BaSrRu2O6 (Imm2) by optB88-vdW => net magnetic moment 0.30 μB per atom
KO3Ru (P2_1/c) by vdW-DF (remark: doubtful: the k-mesh, or the interpolation on it, may be too coarse) => net magnetic moment 0.05 μB per atom